| Crystal | System | Functional | Ionization energy of occupied level 1, counted from the highest, degenerate levels grouped [eV] |
|---|---|---|---|
| gaseous SnClBr3 | name: tribromochlorotin | G0W0@ωB97X-D3(BJ)//ωB97X-D3(BJ) | 11.3 |
| gaseous SnCl2(thf) | name: dichloro(tetrahydrofuran)tin | G0W0@ωB97X-D3(BJ)//ωB97X-D3(BJ) | 9.2 |